With HSE06, we obtain for B incorporated on the O sublattice in cubic La2O3 (Ia-3) (each chemical potential set to the energy per atom of the pure element) (remark: not checked against measurements) an E_form at the VBM (q = +4) of -6.82 eV, an E_form at the VBM (q = +2) of 0.04 eV, an E_form at the VBM (q = +1) of 4.14 eV, an E_form at the VBM (q = 0) of 8.26 eV, an E_form at the VBM (q = -1) of 12.45 eV and an E_form at the VBM (q = -2) of 17.18 eV.
Calculations on Fe incorporated on the Pb sublattice in orthorhombic PbZrO3 (4g Wyckoff position, first shell of 4 oxygen atoms at an average distance of 2.50 Å, atoms exchanged with pure elemental reservoirs) with HSE06 (remark: a hybrid suits this metal reservoir poorly; not checked against measurements) yield an E_form at the VBM (q = -1) of 3.21 eV and an E_form at the VBM (q = -3) of 10.49 eV.
Calculations on interstitial Fe in HfZrO4 (P21) (an ordered alloy, in the growth that favours it most, with chemical potentials relative to the elements of 0 eV for Fe) with r2SCAN with HSE06 band edges (remark: a lower state may be missing; not checked against measurements) yield an E_form at the VBM (q = -2) of 13.91 eV and a defect formation enthalpy with the Fermi energy at midgap of 3.05 eV.
With r2SCAN with HSE06 band edges, we obtain for Ir on Sn's site in Zn2SnO4 (P4122) (in the growth that favours it most, with chemical potentials relative to the elements of 0 eV for Ir and -2.76 eV for Sn) (remark: not checked against measurements) an E_form at the VBM (q = +2) of -2.15 eV, an E_form at the VBM (q = +1) of -1.23 eV, an E_form at the VBM (q = 0) of 0.50 eV, an E_form at the VBM (q = -1) of 3.41 eV and a defect formation enthalpy with the Fermi energy at midgap of 0.40 eV.
Calculations on Fe at an interstitial site in InN (μ_Fe = -0.11 eV referenced to elemental Fe) with r2SCAN with HSE06 band edges (remark: an unsure finite-size correction; a lower state may be missing; the defect may not keep this charge in a larger cell; not checked against measurements) yield an E_form at the VBM (q = +4) of 0.77 eV.
Calculations on Ca on Mo's site in 2H-MoSe2 (P63/mmc) (in the growth that favours it most, with chemical potentials relative to the elements of -4.65 eV for Ca and -2.27 eV for Mo) with r2SCAN+rVV10 with HSE06 band edges (remark: not checked against measurements) yield an E_form at the VBM (q = 0) of 4.31 eV, an E_form at the VBM (q = -1) of 4.71 eV, an E_form at the VBM (q = -2) of 5.60 eV and a defect formation enthalpy with the Fermi energy at midgap of 4.01 eV.
With HSE06, we obtain for Rh incorporated on the Al sublattice in rhombohedral LaAlO3 (R-3c) (each chemical potential set to the energy per atom of the pure element) (remark: a hybrid suits this metal reservoir poorly; not checked against measurements) an E_form at the VBM (q = -2) of 15.48 eV.
Calculations on Mo at an interstitial site in cristobalite-like GeSe2 (I-42d) (optimal growth conditions for doping, Mo at -1.42 eV on a chemical-potential scale where the pure element is 0) with r2SCAN+rVV10 with HSE06 band edges (remark: a lower state may be missing; not checked against measurements) yield an E_form at the VBM (q = -4) of 11.29 eV and a defect formation enthalpy with the Fermi energy at midgap of 3.30 eV.
With r2SCAN with HSE06 band edges, we obtain for Al at an interstitial site in ordered Mg0.5Zn0.5O (Pmc21) (atomically ordered alloy, growth limit most favourable to defect formation, aluminum chemical potential of -3.57 eV measured from the element) (remark: a lower state may be missing; the host itself is unstable; the chemical potentials are unsure; not checked against measurements) an E_form at the VBM (q = +1) of 2.07 eV.
With r2SCAN with HSE06 band edges, we obtain for Mn at an interstitial site in WO3 (P21/c) (optimal growth conditions for doping, Mn at -2.4 eV on a chemical-potential scale where the pure element is 0) (remark: a lower state may be missing; not checked against measurements) an E_form at the VBM (q = +6) of -9.65 eV, an E_form at the VBM (q = +4) of -8.76 eV, an E_form at the VBM (q = +3) of -6.99 eV, an E_form at the VBM (q = +2) of -5.17 eV and a defect formation enthalpy with the Fermi energy at midgap of -2.55 eV.
Calculations on La incorporated on the In sublattice in ordered In0.25Al0.75As (P-43m) (chemically ordered alloy, growth conditions giving the lowest formation energy, Δμ(La) = -3.61 eV, Δμ(In) = -0.74 eV with respect to elemental La and In) with r2SCAN with HSE06 band edges (remark: not checked against measurements) yield an E_form at the VBM (q = +1) of 2.48 eV, an E_form at the VBM (q = 0) of 2.59 eV and a defect formation enthalpy with the Fermi energy at midgap of 2.59 eV.
With r2SCAN with HSE06 band edges, we obtain for Mn incorporated on the Si sublattice in Si2CN4 (Aea2) (μ_Mn = -1.38 eV and μ_Si = -2.98 eV, referenced to the elements) (remark: a lower state may be missing; the host itself is unstable; the chemical potentials are unsure; an unsure finite-size correction; not checked against measurements) an E_form at the VBM (q = +3) of 1.76 eV.
Calculations on Rh incorporated on the Y sublattice in YAl3N4 (Cm) (chemically ordered alloy, growth conditions giving the lowest formation energy, Δμ(Rh) = -0.1 eV, Δμ(Y) = -2.89 eV with respect to elemental Rh and Y) with r2SCAN with HSE06 band edges (remark: the host itself is unstable; the chemical potentials are unsure; not checked against measurements) yield an E_form at the VBM (q = +2) of -0.92 eV, an E_form at the VBM (q = +1) of 0.08 eV, an E_form at the VBM (q = 0) of 1.97 eV, an E_form at the VBM (q = -1) of 4.56 eV, an E_form at the VBM (q = -2) of 8.02 eV and a defect formation enthalpy with the Fermi energy at midgap of 1.93 eV.
Calculations on Sn incorporated on the Se sublattice in alpha-Bi2Se3 (Wyckoff position 6c, coordinated by 3 Bi at an average distance of 2.85 Å, most favourable growth conditions, Δμ_Sn = -0.23 eV and Δμ_Se = -0.73 eV relative to the elemental phases) with r2SCAN+rVV10 with HSE06 band edges (remark: not checked against measurements) yield an E_form at the VBM (q = +4) of -0.70 eV, an E_form at the VBM (q = +3) of -0.21 eV, an E_form at the VBM (q = 0) of 1.32 eV, an E_form at the VBM (q = -1) of 1.99 eV and an E_form at the VBM (q = -2) of 2.82 eV.
Calculations on Ag incorporated on the Li sublattice in ferroelectric LiTaO3 (R3c) (each chemical potential set to the energy per atom of the pure element) with HSE06 (remark: not checked against measurements) yield an E_form at the VBM (q = 0) of 4.26 eV.
With r2SCAN with HSE06 band edges, we obtain for Ce incorporated on the Sr sublattice in cubic SrTiO3 (optimal growth conditions for doping, Ce at -2.09 eV and Sr at -1.53 eV on a chemical-potential scale where the pure elements are 0) (remark: not checked against measurements) an E_form at the VBM (q = +2) of -5.44 eV, an E_form at the VBM (q = +1) of -3.51 eV and a defect formation enthalpy with the Fermi energy at midgap of -2.11 eV.
Calculations on Ta at an interstitial site in hafnon (HfSiO4) (optimal growth conditions for doping, Ta at -0.46 eV on a chemical-potential scale where the pure element is 0) with r2SCAN with HSE06 band edges (remark: a lower state may be missing; an unsure finite-size correction; not checked against measurements) yield an E_form at the VBM (q = +5) of -9.48 eV, an E_form at the VBM (q = +4) of -7.30 eV, an E_form at the VBM (q = +3) of -4.40 eV, an E_form at the VBM (q = -5) of 39.66 eV and a defect formation enthalpy with the Fermi energy at midgap of 6.46 eV.
Calculations on Pd at an interstitial site in 2H-MoS2 (P63/mmc) (optimal growth conditions for doping, Pd at -0.01 eV on a chemical-potential scale where the pure element is 0) with r2SCAN+rVV10 with HSE06 band edges (remark: a lower state may be missing; the defect may not keep this charge in a larger cell; not checked against measurements) yield an E_form at the VBM (q = -1) of 3.13 eV.
With r2SCAN+rVV10 with HSE06 band edges, we obtain for Rh incorporated on the Sb sublattice in BiSbTe3 (P2/m) (chemically ordered alloy, growth conditions giving the lowest formation energy, Δμ(Rh) = -1.4 eV, Δμ(Sb) = -0.27 eV with respect to elemental Rh and Sb) (remark: an unsure finite-size correction; not checked against measurements) an E_form at the VBM (q = 0) of 1.10 eV and a defect formation enthalpy with the Fermi energy at midgap of 1.10 eV.
Calculations on K at an interstitial site in GeAsSe (Pnna) (optimal growth conditions for doping, K at -2.29 eV on a chemical-potential scale where the pure element is 0) with r2SCAN+rVV10 with HSE06 band edges (remark: a lower state may be missing; not converged with the cell's size; not checked against measurements) yield an E_form at the VBM (q = +1) of 0.15 eV and a defect formation enthalpy with the Fermi energy at midgap of 1.28 eV.
With HSE06, we obtain for C incorporated on the O sublattice in ferroelectric SrBi2Ta2O9 (Wyckoff site 8b, CN = 1 (Ta), d_avg = 1.89 Å, elemental reservoirs) (remark: a lower state may be missing; not checked against measurements) an E_form at the VBM (q = -2) of 12.60 eV.
Calculations on Cr at an interstitial site in ordered GeSe0.25S0.75 (P-1) (atomically ordered alloy, growth limit most favourable to defect formation, chromium chemical potential of -1.76 eV measured from the element) with r2SCAN+rVV10 with HSE06 band edges (remark: a lower state may be missing; an unsure finite-size correction; not checked against measurements) yield an E_form at the VBM (q = +4) of 1.77 eV.
Calculations on Co at an interstitial site in zircon-type ZrSiO4 (optimal growth conditions for doping, Co at 0 eV on a chemical-potential scale where the pure element is 0) with r2SCAN with HSE06 band edges (remark: a lower state may be missing; not converged with the cell's size; an unsure finite-size correction; not checked against measurements) yield an E_form at the VBM (q = +4) of -5.03 eV.